Simulation summary

crystal	symmetry	system	functional	remark	result
(0 0 1) rutile germanium dioxide surface	P42/mnm, No. 136	8.7 Å film	PBEsol	doubtful: it includes the strain energy of another functional's geometry	surface energy γ 2.27 J/m²
BN	P-6m2	sheet, 2 layers	rev-vdW-DF2	doubtful	valence band maximum below the vacuum level 6.03 eV
K2PbSiTe4	C2/m	-	PBE	-	softest optical mode frequency at q = 0 (negative if unstable) 34.39 cm⁻¹
LaGaAl	-	(100) film, about 13 Å thick (on the ordered crystal's own axes), with In for the outermost Al	vdW-DF-C09	-	vacuum work function 3.15 eV